DFT results

α-cristobalite SiO2(101) surface with 4.9 single silanol groups per nm², band of the antisymmetric Ru-C stretch of C bonded to O and Ru (one mode per cell) at the reacting site after the step O-H* + RuCpEt(CO)2 → O-Ru(C5H5)(CO)2* + C2H6, simulation cell of 1.6 nm²
functional: rev-vdW-DF2
remark: not checked against measurements; the product may have lower forms
integrated IR absorption intensity per cell, polarised along the surface normal: 0.2 km/mol